Calculated properties

Q: What does WC give for rhombohedral caesium germanium chloride (+1.5% biaxial strain parallel to (0001), zero out-of-plane strain)?
A: The energy difference ΔE with respect to the unstrained lattice is 0.246 meV/atom and the average of the two in-plane principal stresses (tension taken as positive) is 0.424 GPa.

Task: estimate the PET-OMat-S (machine-learned potential) result for PbSiC2 [P3m1] (-0.5% biaxial strain in the (10-10) plane).
Answer: energy difference ΔE with respect to the unstrained lattice 0.726 meV/atom and average of the two in-plane principal stresses (tension taken as positive) -1.643 GPa

Q: What does PET-MAD-S 1.6 (machine-learned potential) give for Ti5Se4 [I4/m] (+0.75% biaxial strain in the (001) plane)?
A: The energy difference ΔE with respect to the unstrained lattice is 1.171 meV/atom and the average of the two in-plane principal stresses (tension taken as positive) is 1.354 GPa.

Task: estimate the PET-OMat-S (machine-learned potential) result for β-YDS (biaxial ε∥ = -0.75%, (100) plane).
Answer: energy difference ΔE with respect to the unstrained lattice 0.879 meV/atom and average of the two in-plane principal stresses (tension taken as positive) -1.417 GPa

Task: estimate the PET-OMat-S (machine-learned potential) result for V5B2Si [I4/mcm] (+2% biaxial strain in the (001) plane, other dimensions held).
Answer: energy difference ΔE with respect to the unstrained lattice 14.77 meV/atom and average of the two in-plane principal stresses (tension taken as positive) 10.12 GPa

Task: estimate the PET-OMat-S (machine-learned potential) result for dhcp Al [P63/mmc] (+1% biaxial strain in the (0001) plane).
Answer: energy difference ΔE with respect to the unstrained lattice 1.389 meV/atom and average of the two in-plane principal stresses (tension taken as positive) 1.228 GPa

Q: What does GGA-PBEsol give for NaInSe2 [No. 166] (+1.2% [1-100] uniaxial strain)?
A: The energy difference ΔE with respect to the unstrained lattice is 0.707 meV/atom and the applied uniaxial stress (σ > 0 for tension) is 0.846 GPa.

Q: What does MACE-MPA-0 (machine-learned potential) give for NbZrCN [No. 123] (-1% [100] uniaxial strain)?
A: The energy difference ΔE with respect to the unstrained lattice is 1.353 meV/atom and the applied uniaxial stress (σ > 0 for tension) is -3.692 GPa.